DFT (r2SCAN) gives Zn at the Σ3(112)[1-10] symmetric tilt GB in fcc Rh (substitutional solute on the Rh site, 1.41 atoms nm⁻²) a shortest Zn–Rh interatomic distance of 2.58 angstrom, a net atomic charge of the Zn solute from Bader analysis of 0.47 e and a grain boundary expansion relative to the clean boundary, measured along the boundary normal of -0.01 angstrom.